Computed values

1. AlScO3 perovskite, tellurium-for-aluminum substitution, 1/8 substitution: r²SCAN+rVV10 substitution energy 11.6 eV
2. MgCr2Te4 [Fd-3m], neutral Mg-on-Cr antisite, 28-atom cell: r²SCANh (remark: doubtful: the moment doesn't fit the electron count, so bands are partly filled on this k-mesh) calculated largest E_g near the Fermi energy 0.437 eV, calculated energy separation between the highest filled and lowest empty states 0.000 eV, total magnetic moment per cell 20.5 μB, largest on-site spin moment 3.406 μB
3. RaSb2O6 [P-31m, no. 162]: DFT (PBEsol) E_f -1.9 eV per atom
4. TaO2 [P2_1/c, no. 14], (001) surface plane, 7.6 Å thick film: DFT (r2SCAN) surface formation energy 1.4 J m-2
5. Ga3Zn4Sr2Ge [C222, no. 21]: DFT (r2SCAN) unit cell dimension a 6.115 Å, length of lattice vector b 6.122 Å, c 10.80 Å
6. Al5P4Sb [I-4, no. 82], (100) surface plane, 17.7 Å thick film: SCAN+rVV10 CBM depth below vacuum 4.4 eV
7. hexagonal Laves phase WBe2, neutral beryllium vacancy (site 1 of 2), supercell of 36 atoms, under tungsten-rich conditions: hybrid DFT (HSE06) (remark: doubtful: it includes the strain energy of another functional's geometry) E_f 2.7 eV
8. Cu4FeSe4 [I-42m, no. 121]: MACE-MPA-0 (machine-learned potential) atomic volume 20 A^3/atom
9. NbTi2HfN4 [P4mm, no. 99]: hybrid DFT (HSE06) electronic DOS in a window of about ±0.4 eV centered on the Fermi energy 0.313 states/eV per atom
10. Hf2N [Pnnm, no. 58], (010) surface plane, 13.6 Å thick film: DFT (r2SCAN) mean distance to the closest neighbouring atom 2.195 Å, slab thickness between the outermost nuclei 12.54 Å, minimum interatomic distance 2.077 Å
11. BaH4O3 [Pmc2_1, no. 26], neutral oxygen self-interstitial, 32-atom supercell, elemental reference states: DFT (LDA) (remark: doubtful: it includes the strain energy of another functional's geometry) E_f 0.3 eV
12. Zn2CdMgTe4 [R3m, no. 160]: PET-OMat-S (machine-learned potential) c44 13.58 GPa, ν_H 0.316, longitudinal sound speed in the polycrystalline material 3.405 km s⁻¹, isotropic aggregate V_S 1.766 km s⁻¹, Debye temperature Θ_D from the average sound velocity 184.5 K
13. NbW2TiO8, slab cut parallel to the (010) plane, thickness ≈ 10 Å, indices referred to the ordered cell, Se substituted for the outermost O: DFT (PBEsol) electronic DOS in a window of about ±0.2 eV centered on the Fermi energy 0.502 states/eV per atom
14. Sn3Pd12Ta [P4/mmm, no. 123], aluminum-for-tin substitution (site 2 of 2), 1/6 substitution: r²SCAN+SOC (remark: doubtful: it includes the strain energy of another functional's geometry) substitution energy -0.7 eV
15. ZnHgS2 [Pmc2_1, no. 26], (010) surface plane, 13.8 Å thick film: DFT (r2SCAN) calculated min. direct gap 1.354 eV
16. NbBiBa2O6 [C2/c, no. 15], zirconium-for-bismuth substitution, 1/4 substitution: MACE-MPA-0+D3(BJ) (machine-learned potential) substitution energy -5.9 eV